monoclinic Pt2AgGe4 in C2/m by DFT-r2SCAN → Pt 5d PDOS at EF (states/eV/Pt atom) 0.19, Ag 4d PDOS at EF (states/eV/Ag atom) 0.098, Ge 4s PDOS at EF (states/eV/Ge atom) 0.073, Ge 4p PDOS at EF (states/eV/Ge atom) 0.34
La2Ag7Al3 in P2/m by DFT-r2SCAN → La 5d PDOS at EF (states/eV/La atom) 0.94, La 4f PDOS at EF (states/eV/La atom) 0.10, Ag 4d PDOS at EF (states/eV/Ag atom) 0.052, Al 3p PDOS at EF (states/eV/Al atom) 0.47
tetragonal BaRh2B2 in I4/mmm by DFT-r2SCAN → Ba 5d PDOS at EF (states/eV/Ba atom) 0.30, Rh 4d PDOS at EF (states/eV/Rh atom) 0.18, B 2p PDOS at EF (states/eV/B atom) 0.18
orthorhombic Ba8Au3N in C222 by DFT-r2SCAN → Ba 5d PDOS at EF (states/eV/Ba atom) 0.65, Au 5d PDOS at EF (states/eV/Au atom) 0.021, N 2p PDOS at EF (states/eV/N atom) 0.17
Ca3InAs2N in Immm by DFT-r2SCAN → Ca 3d PDOS at EF (states/eV/Ca atom) 0.001, In 5s PDOS at EF (states/eV/In atom) 0.00, In 5p PDOS at EF (states/eV/In atom) 0.00, As 4s PDOS at EF (states/eV/As atom) 0.00, As 4p PDOS at EF (states/eV/As atom) 0.013, N 2p PDOS at EF (states/eV/N atom) 0.005
tetragonal Zr2NbIn in P4/mmm by DFT-r2SCAN → Zr 4d PDOS at EF (states/eV/Zr atom) 0.74, Nb 4d PDOS at EF (states/eV/Nb atom) 1.27, In 5s PDOS at EF (states/eV/In atom) 0.018, In 5p PDOS at EF (states/eV/In atom) 0.48
tetragonal Fe2IrGa in P4/mmm by DFT-r2SCAN → Fe 3d PDOS at EF (states/eV/Fe atom) 0.50, Ir 5d PDOS at EF (states/eV/Ir atom) 0.49, Ga 4s PDOS at EF (states/eV/Ga atom) 0.072, Ga 4p PDOS at EF (states/eV/Ga atom) 0.14
tetragonal Sr2Au3InGe4 in P-4m2 by DFT-r2SCAN → Sr 4d PDOS at EF (states/eV/Sr atom) 0.20, Au 5d PDOS at EF (states/eV/Au atom) 0.099, In 5s PDOS at EF (states/eV/In atom) 0.080, In 5p PDOS at EF (states/eV/In atom) 0.10, Ge 4s PDOS at EF (states/eV/Ge atom) 0.038, Ge 4p PDOS at EF (states/eV/Ge atom) 0.33